Compound, Symmetry, Case, Functional, Surface energy per unit area [J/m²]
Sr2Ir3Ga, R-3m, "(0001) surface, another cut", DFT (r2SCAN), 0.94
intermetallic PaRh3Be(110) surface, Pm-3m, -, DFT (r2SCAN), 1.57
CuXeI, P4/nmm, (001) surface, r2SCAN+D4, 0.05
BN(010) surface, Fmm2, -, r2SCAN+D4, 0.17